Computed values

[r2SCAN+rVV10] (210) slab in vacuum with 26 cation layers cleaved from bulk rock-salt MgO (space group Fm-3m), clean surface (remark: not checked against measurements): surface stress along the cell's 4.19 Å edge (positive if tensile) = 4.89 N/m, surface stress perpendicular to the cell's 4.19 Å edge (positive if tensile) = -1.79 N/m, magnitude of the shear surface stress along the cell's 4.19 Å edge = 0.00 N/m